Computed values

- K2Y2PaSe6 (space group #12): r²SCAN+rVV10 shifted to the HSE06 gap theoretical energy difference ΔE (absorption onset minus band gap) 0.04 eV, direct absorption onset at α = 10 μm⁻¹ 4.35 eV, α at 589 nm (direct transitions only) 0.00 per μm, maximum theoretical PV efficiency for a 0.5-micrometer-thick absorber (direct absorption only) 14.4 %